Simulation summary

Calculations on Ca2HgO2Br2 (C2/m) with DFT (r2SCAN) yield an electron mass (at 10° from a) of 0.45 m_e, an electron mass (at 10° from the normal to the ab plane) of 0.57 m_e and an electron mass (along b) of 0.71 m_e.